First-principles data

According to HSE06, ScAl₃O₆ (space group P6̄m2, hexagonal) has a mass per unit volume of 3.652 g/cm^3, an average nearest-neighbor distance of 1.920 Å, an a-axis lattice constant of 3.152 Å, a c-axis length of 11.72 Å and a first-shell ⟨d⟩ at the Al site of 1.978 Å.
According to r2SCAN, Sc₂SnSe₄ (space group Fd3̄m, cubic) has a mass per unit volume of 4.508 g/cm^3, an average nearest-neighbor distance of 2.741 Å, an a-axis lattice constant of 11.56 Å and a ⟨d⟩ from the Sn site to its 4 NNs of 2.797 Å.